With DFT (r2SCAN), we obtain for Fe5Pd (Cmmm) a G-modulus of 58 GPa and a Young's modulus (Y) of 156 GPa. With DFT (r2SCAN), we obtain for GeV$_{2}$O$_{4}$ (Fd-3m, #227) a G-modulus of 78 GPa and a Young's modulus (Y) of 207 GPa. Calculations on MnNi$_{4}$Mg$_{3}$O$_{8}$ (I4/mmm, #139) with r2SCAN+U yield a G-modulus of 112 GPa and a Young's modulus (Y) of 280 GPa. With DFT (r2SCAN), we obtain for ZnMn$_{3}$C (Pm-3m, #221) a G-modulus of 92 GPa and a Young's modulus (Y) of 221 GPa. Calculations on Zr$_{4}$Cu$_{3}$N$_{4}$S$_{4}$ (R-3m, #166) with DFT (r2SCAN) yield a G-modulus of 53 GPa and a Young's modulus (Y) of 140 GPa. With r2SCAN+rVV10, we obtain for Hg$_{3}$TeSe$_{2}$ (Cc, #9) a G-modulus of 13 GPa and a Young's modulus (Y) of 35 GPa. With DFT (r2SCAN), we obtain for NbO (Pm-3m, #221) a G-modulus of 157 GPa and a Young's modulus (Y) of 393 GPa. With DFT (r2SCAN), we obtain for α-Al$_{2}$BaGe$_{2}$ a G-modulus of 39 GPa and a Young's modulus (Y) of 95 GPa. Calculations on Th$_{2}$O$_{2}$S (P-3m1, #164) with DFT (r2SCAN) yield a G-modulus of 66 GPa and a Young's modulus (Y) of 174 GPa. Calculations on Ga$_{11}$ZnHf$_{4}$ (P4mm, #99) with DFT (r2SCAN) yield a G-modulus of 75 GPa and a Young's modulus (Y) of 184 GPa. With r2SCAN+rVV10, we obtain for BiSnSbTe (R3m, #160) a G-modulus of 23 GPa and a Young's modulus (Y) of 58 GPa. Measurements on TiB2 (P6/mmm) find a shear modulus of 263 GPa (isotropic average) and a Young's modulus of 551 GPa (298 K). Calculations on TiB$_{2}$ (I4$_{1}$/amd, #141) with DFT-PBEsol yield a G-modulus of 278 GPa and a Young's modulus (Y) of 622 GPa.